1. diffusion of the Sc self-interstitial along the Σ5 (210)[001] symmetric tilt grain boundary in L12 Al3Sc: RPBE (remark: not checked against measurements; the defect's lowest form includes an antisite, and might come apart) segregation energy of the defect from the Al3Sc lattice interior (negative = trapped at the boundary) -3.30 eV